orthorhombic YMg₅Rh₆ [Cmmm, No. 65] | DFT (r2SCAN) | width of the hyperbolic region: 0.00 eV | mean imaginary dielectric constant ε₂ due to interband transitions at wavelengths of 800 to 2500 nm: 29
orthorhombic Ba₂Zn₂Sn₃ [Cmcm, No. 63] | DFT (r2SCAN) | Fermi-level density of states: 0.36 per eV per atom
monoclinic Ba₂PaN₃ [C2/m, No. 12] | DFT (r2SCAN) | conduction-band effective mass: 1.00 m₀
triclinic Li₄V₃(CO₃)₆ [P1̄, No. 2] | r2SCAN+U | plasma frequency ω_p: 0.24 eV | r.m.s. Fermi speed: 0.39 ×10⁵ m/s | resistivity–mean free path product (ρλ): 404 ×10⁻¹⁶ Ω m² | smallest intraband plasma frequency: 0.10 eV | largest intraband plasma frequency: 0.36 eV | ρ_0λ along the best axis: 204 ×10⁻¹⁶ Ω m²